Calculated properties

We ran MS0 on rhombohedral Cd₃Hg₂S₅ in R3m and found that its volume per atom is 25.8 A^3/atom. When K2NaP in F-43m is calculated with r2SCAN meta-GGA, the volume per atom is 26.8 A^3/atom.